Relaxed structures from a DFT study of the gas-phase abstraction Rh(MeCp)(chd) + Cl → Rh(cyclo[CH2CHCHCHCHCH])(MeCp) + HCl; chd: 1,3-cyclohexadiene

They can include metastable forms and fragments. Learned potentials proposed many of the starting structures.

The reactants' complex (12 C, 1 Cl, 15 H and 1 Rh atoms, doublet), relaxed in ωB97X-D3(BJ):
29
pbc="F F F"
Rh 0.346 -0.037 0.338
C 1.697 -2.254 2.398
H 2.135 -2.376 3.403
H 0.852 -2.948 2.293
H 2.449 -2.529 1.646
C 1.249 -0.838 2.204
C -0.033 -0.307 2.556
H -0.871 -0.884 2.946
C -0.05 1.064 2.201
H -0.889 1.749 2.322
C 1.26 1.411 1.695
H 1.575 2.401 1.366
C 2.071 0.25 1.744
H 3.107 0.168 1.42
C -0.768 1.493 -0.757
H -0.589 2.403 -0.18
C -2.173 1.085 -0.95
H -2.932 1.533 -0.303
C -2.512 0.187 -1.888
H -3.561 -0.106 -2
C -1.495 -0.508 -2.748
H -1.905 -0.673 -3.758
H -1.328 -1.509 -2.315
C -0.148 0.226 -2.842
H 0.643 -0.489 -3.105
H -0.189 0.974 -3.658
C 0.231 1.005 -1.601
H 1.177 1.553 -1.656
Cl 0.651 -2.046 -0.773
